DFT results

HSE06 predicts that high-pressure clinoenstatite (MgSiO3) has a lattice constant a of 9.427 Å, a lattice constant b of 8.853 Å and a lattice constant c of 5.010 Å.

PBEsol gives neutral F_i in MoO3 (Pnna) (cell size N_atoms = 32) a largest shift of a host atom of 0.474 Å.

r2SCAN predicts that neutral v_Al (next to 3 P and 1 Sb) in Al2PSb (R3m) (pure-element reservoirs, 72-atom supercell) (remark: doubtful) has a defect formation energy of 3.4 eV.

HSE06 predicts that In3NAsSb (0 1 0) (Cm) (thickness t = 4.1 Å) has a calculated smallest direct gap of 2.376 eV.

DD-RSH-CAM+SOC gives P_As (site 2 of 4) in Al3Ga2InAs6 (R3) (sublattice concentration 1/24) a calculated widest gap near the Fermi level of 1.681 eV and a calculated gap between filled and empty levels of 1.681 eV.

HSE03 gives the (11-20) surface of Si5C3 (P3m1) (6.3 Å film) (remark: doubtful: the gap is so narrow that the bands may be crossed or inverted) a calculated band gap of 0.1 eV.

PET-OMat-S (machine-learned potential) gives neutral v_Rb (13-fold site) in RhRb5SeO2 (P4/mmm) (pure-element reservoirs, 36-atom supercell) a defect formation energy of 0.7 eV.

HSE06 predicts that an isolated sheet of HMnCl3 has a calculated widest gap near the Fermi level of 4.703 eV, a calculated gap between filled and empty levels of 4.703 eV and a largest spin moment on one atom of 4.579 μB.